Computed values

formula  space group  functional  mean density of states in a window of roughly ±0.2 eV centred on EF [states/eV per atom]
tetragonal YRu2Si2  I4/mmm, #139  vdW-DF2  0.481